Computed values

bare Ge(100) in the p(2×2) buckled-dimer reconstruction relative to OH-terminated amorphous SiO2 (4.1 groups/nm²), initial uptake of SiCl4 with no inhibitor, precursor at 10 Pa by transition-state theory on HSE06-D3(BJ)//r²SCAN+rVV10 (no better than guessing on published processes) (remark: r2SCAN+rVV10 missed its lab check on sticking probabilities; first steps on ideal surfaces, not a film's selectivity; one patch of a glass that a learned potential made; the limits are for a further step that takes 1 s or no time; the reference surface relaxed to a lower form; the slab has a lower form; this approach missed its lab check on selectivity; uptake on bare Ge may be too low) -> upper limit on the base-10 logarithm of the ratio of precursor uptake rates on bare germanium versus SiO2 at 600 °C 4.4